With DFT-PBEsol, we obtain for a neutral Rh-on-Ti antisite defect (RhTi) in GaRhIrTi (I-4m2, tetragonal) (32-atom supercell, elemental reference states) a formation energy of 2.24 eV.
With DFT-PBEsol, we obtain for a neutral Ag monovacancy (VAg) (next to 3 Ag and 3 Te) in Ag₈SeTe₃ (P1, triclinic) (24-atom supercell, elemental reference states) a formation energy of 0.31 eV.
Calculations on a neutral S monovacancy (VS) (4-fold site) in bismuth sulfide (P-1, triclinic) (supercell of 30 atoms, under sulfur-rich conditions) with r2SCAN+D4 yield a formation energy of 1.72 eV.
With DFT-HSE06, we obtain for a neutral Cu monovacancy (VCu) in CuIr₄Y₂P₃ (P-4m2, tetragonal) (40-atom supercell, elemental reference states) (remark: doubtful: it includes the strain energy of another functional's geometry) a formation energy of -0.47 eV.
With OFR2, we obtain for a neutral N vacancy (next to 4 Mo and 1 Ta) in Ta2MoN3 (Pmc21) (24-atom cell, from the pure elements) (remark: doubtful: it includes the strain energy of another functional's geometry) a formation energy of 0.95 eV.
Calculations on a neutral As monovacancy (VAs) (site 1 of 4) in In₃PAs₂ (P3m1, trigonal) (48-atom supercell, elemental reference states) with DFT-r2SCAN yield a formation energy of 2.75 eV.
Calculations on a neutral Ge monovacancy (VGe) in SiGe (P4₁22, tetragonal) (supercell of 64 atoms, under silicon-rich conditions) with TPSS (remark: doubtful: it includes the strain energy of another functional's geometry) yield a formation energy of 2.78 eV.
With LAK, we obtain for a neutral Pd monovacancy (VPd) (next to 2 Cu and 10 Pd) in CuPd₇ (Fm-3m, cubic) (supercell of 32 atoms, under palladium-rich conditions) (remark: doubtful: it includes the strain energy of another functional's geometry) a formation energy of 0.50 eV.
With DFT-PBEsol, we obtain for a neutral Te vacancy in Ag3GaTe4 (I-42m) (32-atom cell, from the pure elements) a formation energy of 1.22 eV.
With MACE-MPA-0 (machine-learned potential), we obtain for a neutral Pd monovacancy (VPd) (site 2 of 5) in SnPd₁₂Sc₃ (P4/mmm, tetragonal) (32-atom supercell, elemental reference states) a formation energy of 1.17 eV.
With BEEF-vdW, we obtain for a neutral Rh monovacancy (VRh) (site 3 of 4) in Rh₉MoTi₂ (P4/mmm, tetragonal) (48-atom supercell, elemental reference states) (remark: doubtful: it includes the strain energy of another functional's geometry) a formation energy of 2.50 eV.
Calculations on a neutral Ag vacancy (site 1 of 2) in ScAg2GaS4 (I-4) (32-atom cell, from the pure elements) with DFT-PBEsol yield a formation energy of 1.40 eV.
Calculations on neutral interstitial C (Cᵢ) in Cu₃Ir (P6₃/mmc, hexagonal) (supercell of 24 atoms, under copper-rich conditions) with r2SCAN-L (remark: doubtful: it includes the strain energy of another functional's geometry) yield a formation energy of 1.05 eV.
Calculations on a neutral Y interstitial in YRu6As4 (P-6m2) (33-atom cell, from the pure elements) with DFT-PBEsol yield a formation energy of 5.17 eV.
With r2SCAN+D4, we obtain for a neutral Hg-on-Zn antisite defect (HgZn) (site 2 of 4) in Zn₄HgS₂Te₃ (Cm, monoclinic) (30-atom supercell, elemental reference states) (remark: doubtful: it includes the strain energy of another functional's geometry) a formation energy of 0.99 eV.
Calculations on neutral interstitial B (Bᵢ) in AlTa₄Si (P4/mcc, tetragonal) (24-atom supercell, elemental reference states) with DFT-PBEsol yield a formation energy of 0.74 eV.
With DFT-r2SCAN, we obtain for neutral interstitial B (Bᵢ) in Ga₂Ni₂Ba (Cmcm, orthorhombic) (30-atom supercell, elemental reference states) a formation energy of 0.28 eV.
Calculations on a neutral Sn monovacancy (VSn) (site 2 of 4) in Sn₄S₃Se₂Te₃ (P3m1, trigonal) (36-atom supercell, elemental reference states) with PET-OMAD-S (machine-learned potential) (remark: doubtful: it includes the strain energy of another functional's geometry) yield a formation energy of 0.66 eV.
Calculations on a neutral Pt-on-Pd antisite defect (PtPd) in Pd₃Pt₃Ti₂ (P6₃/mmc, hexagonal) (48-atom supercell, elemental reference states) with DFT-r2SCAN yield a formation energy of -0.27 eV.
Calculations on a neutral Se-on-Mo antisite defect (SeMo) (site 1 of 3) in Mo₃NbS₂Se₆ (Cm, monoclinic) (24-atom supercell, elemental reference states) with DFT (LDA) (remark: doubtful: it includes the strain energy of another functional's geometry) yield a formation energy of 5.07 eV.
With optB88-vdW, we obtain for neutral interstitial B (Bᵢ) in AuPt₃Ca₂Ge₄ (P-4m2, tetragonal) (30-atom supercell, elemental reference states) (remark: doubtful: it includes the strain energy of another functional's geometry) a formation energy of 2.14 eV.
Calculations on a neutral Zr monovacancy (VZr) (site 2 of 2) in TiZr₂GeO₈ (Cmm2, orthorhombic) (24-atom supercell, elemental reference states) with DFT (LDA) (remark: doubtful: it includes the strain energy of another functional's geometry) yield a formation energy of 16.61 eV.
With DFT-r2SCAN, we obtain for a neutral Au interstitial (Auᵢ) in Al₂Au₄Sr₃ (C2/m, monoclinic) (27-atom supercell, elemental reference states) a formation energy of 0.29 eV.
Calculations on a neutral Ag-on-Pd antisite (next to 6 Ag, 4 Pd and 2 Sn) in Pd6Ag5Sn (P2/m) (24-atom cell, from the pure elements) with GAM (remark: doubtful: it includes the strain energy of another functional's geometry) yield a formation energy of 0.70 eV.
Calculations on a neutral Na monovacancy (VNa) (site 1 of 2) in LaNa₃Cl₆ (R-3, rhombohedral) (30-atom supercell, elemental reference states) with DFT-PBEsol yield a formation energy of 5.15 eV.
With DFT-HSE06, we obtain for a neutral Ni-on-Mg antisite (next to 3 Hf, 1 Mg and 12 Ni) in Mg3HfNi8 (Cm) (36-atom cell, from the pure elements) (remark: doubtful: it includes the strain energy of another functional's geometry) a formation energy of 0.73 eV.
Calculations on a neutral N interstitial in Mg14GaSn (P-6m2) (32-atom cell, from the pure elements) with DFT-r2SCAN yield a formation energy of -1.66 eV.
With r2SCAN+rVV10, we obtain for a neutral Mg vacancy (site 2 of 3) in Mg3Cd2HgS6 (Cm) (36-atom cell, from the pure elements) a formation energy of 6.32 eV.
Calculations on a neutral Mg-on-Ni antisite defect (MgNi) in NiRh₂Mg (I-4m2, tetragonal) (32-atom supercell, elemental reference states) with DFT-PBEsol yield a formation energy of -0.02 eV.
Calculations on a neutral Ir monovacancy (VIr) (site 3 of 4) in Ir₄Ta₃ZrSi₄ (Pm, monoclinic) (24-atom supercell, elemental reference states) with vdW-DF3-opt1 (remark: doubtful: it includes the strain energy of another functional's geometry) yield a formation energy of 2.73 eV.
With DFT-r2SCAN, we obtain for neutral interstitial H (Hᵢ) in WSi₂C₃ (P3m1, trigonal) (24-atom supercell, elemental reference states) a formation energy of 0.17 eV.
With DFT (LDA), we obtain for a neutral Al monovacancy (VAl) in AlGa₂PSb₂ (I-4m2, tetragonal) (30-atom supercell, elemental reference states) (remark: doubtful: it includes the strain energy of another functional's geometry) a formation energy of 2.32 eV.